DFT results

According to r2SCAN+U, BiFeKLaO$_{6}$ (C2/c) has a volume of 13 Å³ per atom.
At the DFT (r2SCAN) level, ordered ZnSn$_{0.5}$Ge$_{0.5}$N$_{2}$ (I$\bar{4}$2m) shows a density of 6.38 g/cm³, an energy above competing phases of 25 meV/atom and a cohesive energy of 3.84 eV/atom.